Simulation summary

Ta<sub>2</sub>Nb<sub>2</sub>C<sub>3</sub>Si in No. 160 was studied in PET-OMAD-S (machine-learned potential), where its formation energy equals -0.60 eV atom⁻¹. Ti3YN in Pm-3m was studied in DFT (PBEsol), where its average volume per atom equals 15.6 A^3/atom.